Calculated properties

[PBEsol] tetragonal RhTa2 (I4/mcm, tetragonal), (100) surface, 12.5 Å film: work function = 4.15 eV
[r²SCAN+D3(BJ)] Cd3Zn5Se4Te4 (R3m), S substituting for Se (site 4 of 4), 1 in 12 (remark: doubtful: it includes the strain energy of another functional's geometry): substitution energy = -0.23 eV
[PET-OMat-S (machine-learned potential)] Co3NiCu3 (I4mm), (100) surface, 5.0 Å film: surface energy = 1.99 J/m²
[PBEsol] orthorhombic AsMgRu (Pnma, orthorhombic), neutral interstitial O atom, 24-atom cell, from the pure elements: formation energy = -1.66 eV
[HSE06] orthorhombic Cd2I7Tl3 (Pbam, orthorhombic), (010) surface, 14.7 Å film: calculated smallest direct gap = 2.917 eV
[LDA] Rb2CdZn2S4 (C2/m), (010) surface, 5.8 Å film: calculated band gap = 0.54 eV
[HSE06@PBE] orthorhombic Ag2Br3Cs (Cmcm, orthorhombic): calculated widest gap near the Fermi level = 3.322 eV, calculated gap between filled and empty levels = 3.322 eV
[PBEsol] tetragonal NbScSi (I4/mmm, tetragonal), neutral missing Si atom, 30-atom cell, from the pure elements: formation energy = 3.12 eV
[vdW-DF2] trigonal Cl2PRh (P3m1, trigonal), 2D form, 3 layers (remark: doubtful): ionization potential = 7.53 eV
[PBEsol] tetragonal Al5PtRh4 (P4/mmm, tetragonal), (110) surface, 6.2 Å film: density of states within about 0.2 eV of the Fermi level = 0.455 states/eV per atom
[rev-vdW-DF2] trigonal Pt2Si (P31m, trigonal), Fe substituting for Pt (11-fold site), 1 in 18: density of states within about 0.4 eV of the Fermi level = 0.260 states/eV per atom, spin polarisation near the Fermi level = -36.19 %, net spin moment of the cell = 2.63 μB, largest spin moment on one atom = 2.499 μB
[MACE-MPA-0 (machine-learned potential)] trigonal CaGa2Sr5Zn4 (P3m1, trigonal): shear modulus (Hill average) = 19.86 GPa, Young's modulus (Hill average) = 47.84 GPa, highest zone-centre vibration of the computed cell = 140.0 cm⁻¹, energy of mixing from Ca3Zn2Ga and Sr3Zn2Ga in the P-3m1 structure = 7.665 meV/atom, Poisson's ratio (Hill average) = 0.205, longitudinal speed of sound in a polycrystal = 3.594 km/s
[r²SCAN] orthorhombic CoGeHf (Pnma, orthorhombic), (100) surface, 12.8 Å film: density of states within about 0.2 eV of the Fermi level = 0.637 states/eV per atom
[HSE06] tetragonal Cu2MgS4Sb (I-42m, tetragonal), neutral missing Cu atom, 32-atom cell, from the pure elements (remark: doubtful: it includes the strain energy of another functional's geometry): formation energy = 0.56 eV
[PBEsol] half-Heusler GePtTi (F-43m, cubic), Be substituting for Pt, 1 in 8 (remark: doubtful): substitution energy = 3.55 eV
[r²SCAN] Pd3NiSe8 (C2/m): density of states within about 0.4 eV of the Fermi level = 0.393 states/eV per atom
[HISS] Pd5Se (C2/m): density of states within about 0.2 eV of the Fermi level = 0.487 states/eV per atom
[HSE06] tetragonal Ag2Au4La (I4/mmm, tetragonal), Pb substituting for Ag, 25% Pb: density of states within about 0.4 eV of the Fermi level = 0.347 states/eV per atom
[r²SCAN] tetragonal ordered Hf2In0.5Ga0.5 (P4/mcc, tetragonal), neutral Hf-on-Ga antisite defect, 24-atom cell: mean outward shift of the defect site's first shell of neighbours = 0.054 Å, largest shift of a host atom = 0.064 Å
[PBEsol+D3(BJ)] AuBi2In8, slab cut parallel to the (100) plane, about 8 Å thick (on the ordered crystal's own axes), with Sn for the outermost In (remark: doubtful): density of states within about 0.2 eV of the Fermi level = 0.703 states/eV per atom
[BEEF-vdW] rhombohedral C5Ti2WZr2 (R3m, rhombohedral): density of states within about 0.4 eV of the Fermi level = 0.266 states/eV per atom
[GW (G0W0@r²SCAN)] Sr5CaO6 (C2/m), S substituting for O (site 2 of 2), 1 in 24: calculated widest gap near the Fermi level = 4.737 eV, calculated gap between filled and empty levels = 4.737 eV
[PBEsol] tetragonal Ca4NSn2 (I4_1/amd, tetragonal), C substituting for N, 1 in 4: substitution energy = 3.22 eV
[HSE06] trigonal AlAs2In3Sb2 (P3m1, trigonal), (11-20) surface, 6.6 Å film: ionization potential = 5.38 eV
[PBEsol+DMFT] tetragonal AgAl2V (P4/mmm, tetragonal), (110) surface, 3.9 Å film: largest lasting moment of a d shell in the paramagnet = 0.732 μB, largest instantaneous moment of a d shell = 2.090 μB, mass enhancement of the quasiparticles = 1.581
[TM] rhombohedral CoI3 (R-3, rhombohedral), 2D form, 2 layers (remark: doubtful): mean electron effective mass = 7.09 electron masses
[SevenNet-l3i5 (machine-learned potential)] Mg4Au2Sn (R-3m), neutral Sn vacancy, 28-atom cell, from the pure elements: formation energy = -0.05 eV
[PBEsol] orthorhombic BaGaInSn2Sr2 (Imm2, orthorhombic): density of states within about 0.4 eV of the Fermi level = 0.384 states/eV per atom, energy of mixing from Ba3InGaSn2 and Sr3InGaSn2 in the Imm2 structure = 11.77 meV/atom
[r²SCAN] Sc4Hf3ZrN8 (R-3m), neutral Sc vacancy (site 2 of 2), 32-atom cell, from the pure elements: formation energy = 3.78 eV
[HSE06] tetragonal NPtSbSr2 (P4/mmm, tetragonal), In substituting for Sb, 1 in 6: density of states within about 0.4 eV of the Fermi level = 0.228 states/eV per atom
[r²SCAN] tetragonal Fe4P2Sc (P4_2/mnm, tetragonal): net magnetic moment = 1.02 μB per atom
[LDA] orthorhombic AgPd6Zn2 (Fmmm, orthorhombic), (010) surface, 10.9 Å film: density of states within about 0.2 eV of the Fermi level = 0.570 states/eV per atom